Calculated properties

Compound & Space group & System & Method & Remark & Result \\
\hline
Se$_{2}$SnTa & No. 194 & (11$\bar{2}$0) surface, d$_{slab}$ = 6.8 Å & r²SCAN & - & DOS within ~0.2 eV of E$_{F}$ 0.250 states/eV per atom \\
MgRh$_{3}$Y$_{2}$ & No. 164 & (10$\bar{1}$0) surface, d$_{slab}$ = 8.1 Å & GGA-PBEsol & - & γ$_{surf}$ 1.69 J/m^2 \\
FeGeNi$_{6}$ & No. 123 & neutral vacancy on the Ge sublattice (V$_\text{Ge}$), 32-atom supercell, referenced to the pure elements & r2SCAN+rVV10 & - & E$_{form}$ 2.50 eV \\
Mo3ReS4Se4 & Imm2 & neutral rhenium on the selenium site (next to 3 Mo), 24-atom cell, from the pure elements & rVV10 & - & E$_{form}$ 5.58 eV \\
AlAu$_{4}$MgSc$_{2}$ & No. 166 & neutral vacancy on the Mg sublattice (V$_\text{Mg}$), 32-site supercell & HSE03 & - & DOS within ~0.4 eV of E$_{F}$ 0.389 states/eV per atom \\
Pt3Ni5 & P4/mmm & - & GGA-PBEsol & without LO-TO splitting & highest optical phonon frequency at Γ 265 cm-1 \\
Pt12GaSn3 & P4/mmm & neutral Ga-on-Sn antisite (site 2 of 2), 32-atom cell, from the pure elements & MACE-MPA-0 (machine-learned potential) & - & E$_{form}$ -0.15 eV \\
Gd$_{3}$InO$_{6}$ & No. 36 & Sn-on-In substitution (Sn$_\text{In}$), 1 out of 4 & PET-OMat-S (machine-learned potential) & - & substitution energy 0.55 eV \\
AgIr$_{3}$Sc$_{4}$ & No. 166 & - & HSE & - & theoretical VBM–CBM gap 0.00 eV \\
GaInSe$_{3}$ & No. 12 & freestanding sheet, 2-layer-thick film & PBEsol+D3(BJ) & doubtful & hole effective mass (harmonic mean over directions) 2.021 m0 \\
vanadium(III) oxyfluoride (VOF) & No. 62 & (100) surface, d$_{slab}$ = 10.5 Å & MS1 & - & theoretical VBM–CBM gap 1.45 eV \\
Ba4LaRu3O12 & C2/m & Mn substituting for Ru (site 1 of 2), 1 in 6 & r2SCAN+rVV10 & doubtful: it includes the strain energy of another functional's geometry & substitution energy -3.02 eV \\
MgPt$_{8}$ & No. 139 & (110) surface, d$_{slab}$ = 17.6 Å & HSE & doubtful: it includes the strain energy of another functional's geometry & γ$_{surf}$ 1.96 J/m^2 \\
RbMgBO3 & P213 & - & r²SCAN & - & strong-absorption onset (α = 10 μm⁻¹) 6.820 eV; R(589 nm) 5.424 %; refractive index n (λ = 589 nm) 1.607; absorption index k at 589 nm 0.000; refractive index n (λ = 193 nm) 1.874; absorption index k at 193 nm 0.097 \\
Al$_{8}$CuRu$_{3}$ & No. 12 & - & GGA-PBEsol & - & volume per atom 13.8 A^3/atom \\
K$_{2}$NaNbSe$_{4}$ & No. 121 & (100) surface, d$_{slab}$ = 15.9 Å & HISS & doubtful: the cells may differ in a second way, such as a distortion that only some of them made, so their differences needn't come from the stated change & theoretical smallest valence-to-conduction band gap at the same k-point 2.808 eV \\